Calculated properties

## a-In-Ga-Zn-O (In:Ga:Zn = 2:1:2) containing an H_i defect, structure 7, 161 atoms per cell
HSE06 (relaxed in HSE06) + transition-state theory with r²SCAN prefactors results
remark: a learned potential made the glass; the activation energy is too high, to judge by measurements
log10 diffusion coefficient (cm²/s) of the defect with charge +1 at T = 100 °C: -17.8
log10 diffusion coefficient (cm²/s) of the defect with charge +1 at T = 200 °C: -14.3
log10 diffusion coefficient (cm²/s) of the defect with charge +1 at T = 300 °C: -12.0
log10 diffusion coefficient (cm²/s) of the defect with charge +1 at T = 400 °C: -10.3

## amorphous In-Ga-Zn oxide (In:Ga:Zn = 1:3:2), Zn atom (bonded to 4 O; 2.78 Å from the defect) at interstitial H (charge +1; as a hydroxyl; nearest metals Zn at 2.3 Å, Ga at 2.3 Å, Zn at 2.8 Å, Ga at 2.9 Å and Ga at 3.0 Å)
LAK on r²SCAN geometries results
remark: such values missed their lab check; a learned potential made the glass; includes a lasting rearrangement of the glass
⁶⁷Zn quadrupolar coupling constant C_Q: 33.0 MHz

## aminated (001) surface of monoclinic HfO2 with 3.8 bridging NH2 and 3.8 bridging OH groups per nm², surface Hf atom (bonded to 5 O and N, and to C of the adsorbate; 1.3 Å below the adsorbate-free surface's top heavy atom) beside intact adsorbed CO, adsorption density 0.95 nm⁻²
r²SCAN ΔSCF on r²SCAN+rVV10 geometries results
remark: its lab check passed, but had no case like this; the surface is metastable, as it has a lower form; less sure for a transition metal in a compound
Hf 4f7/2 BE shift from the substrate signal: -0.17 eV
ΔBE_initial(Hf 4f7/2) vs. substrate peak: -0.33 eV
core-hole screening contribution to the Hf 4f7/2 BE shift relative to the substrate signal: 0.16 eV

## gaseous PdH(acac), name: (acetylacetonato)hydridopalladium
binary-encounter-Bethe (BEB) theory on G0W0 levels//ωB97X-D3(BJ) results
remark: not checked against measurements
total electron-impact ionization cross section at 10 eV: 0.309 Å²
total electron-impact ionization cross section at 12 eV: 1.39 Å²
total electron-impact ionization cross section at 15 eV: 3.65 Å²
total electron-impact ionization cross section at 20 eV: 8.47 Å²
total electron-impact ionization cross section at 30 eV: 15.4 Å²
total electron-impact ionization cross section at 50 eV: 21.3 Å²